The magnesium-tin pair (MgC–SnC) in cubic carbon in Fd-3m (charge +2, spin 1, about C3v symmetry, nucleus: C with 3 C at 1.50 to 1.51 Å and 1 Sn at 2.01 Å, with the most spin, mean of 3 alike) was studied in HSE06 hybrid DFT (remark: probably depends on the cell's size), where its ¹³C hyperfine A-tensor eigenvalue closest to zero equals 4.96 MHz, its middle principal component of the carbon-13 HFC tensor (ordered by magnitude) equals 5.68 MHz, its principal ¹³C hyperfine coupling constant of largest magnitude equals 46.4 MHz and its part of the ¹³C hyperfine constant a_iso due to core-electron spin polarization equals -16.6 MHz.